Simulation summary

When tetragonal LaOF(001) on top of tetragonal AlInAs2(001) [zincblende (100)], fit 3 is calculated with r2SCAN+rVV10, the work of separation is 1.01 J/m², the shortest distance across is 2.21 Å and the interface dipole is -0.176 eV.
When Fm-3m Li2Te(110) on I-42d CuInSe2(110) is calculated with r2SCAN+rVV10, the work of separation is 0.396 J/m², the shortest distance across is 2.66 Å and the interface dipole is -0.670 eV.